Computed values

Task: estimate the RPBE result for Br2 adsorbed on a bare TiSi2 (C54) (001) slab (coverage 0.64 per nm², reacted: split into 2 × Br (on Ti), 1 Br-Br bond opened) (remark: the thin slab distorts; the surface is metastable, as it has a lower form).
Answer: shortest bond length between an Br atom of the adsorbate and an Ti atom of the surface 2.45 Å